When gaseous RuO2I2⁺ (doublet, rearranged, cation of: diiododioxoruthenium) is calculated with ωB97X-D3(BJ), the energy of zero-point vibrations is 0.221 eV, the smallest harmonic wavenumber is 127 cm^-1 and the largest harmonic wavenumber is 1106 cm^-1.
When gaseous H3PO3 (name: phosphonic acid) is calculated with ωB97X-D3(BJ), the energy of zero-point vibrations is 1.192 eV, the smallest harmonic wavenumber is 126 cm^-1 and the largest harmonic wavenumber is 3862 cm^-1.
When gaseous Co(allyl)(CO)2⁺ (doublet, cation of: (allyl)dicarbonylcobalt) is calculated with ωB97X-D3(BJ), the energy of zero-point vibrations is 2.406 eV.
When gaseous OEt⁻ (singlet, anion of: ethoxyl radical) is calculated with ωB97X-D3(BJ), the energy of zero-point vibrations is 1.765 eV, the smallest harmonic wavenumber is 280 cm^-1 and the largest harmonic wavenumber is 3084 cm^-1.